DFT results

## Li$_4$CoMn$_3$O$_8$ (space group C2/m)
HSE06 results
maximum absolute site-projected moment within Mn spheres: 3.35 μB
maximum absolute site-projected moment within Co spheres: 2.57 μB
maximum absolute site-projected moment within O spheres: 0.14 μB

## Rh$_2$NbGe (space group I4/mmm)
r2SCAN results
ħω_p (intraband, unscreened): 4.30 eV
lowest plasmon frequency: 14.39 eV
opaque-surface solar absorptance α$_{sol}$: 44 %
light transmittance τ$_v$ of a 10 nm layer: 18 %
width of the hyperbolic region: 0.00 eV
average imaginary part of the interband relative permittivity (800–2500 nm): 31